Computed values

Crystal, Space group, System, Method, Remark, Ballistic conductance per unit width for a Fermi level shift of -0.2 eV [G₀/nm], Ballistic conductance per unit width for a Fermi level shift of -0.1 eV [G₀/nm], Ballistic conductance per unit width for a Fermi level shift of +0.1 eV [G₀/nm], Ballistic conductance per unit width for a Fermi level shift of +0.2 eV [G₀/nm]
Ru2Al3, I4/mmm, "free-standing 1.86 nm thick (101) film, 31 atomic layers, both faces Al-terminated and cut 0.58 Å above the next Al layer, 300 K, current along [1-1-1]", PBEsol on rescaled r2SCAN geometries, not checked against measurements, 6.10, 7.24, 5.97, 5.05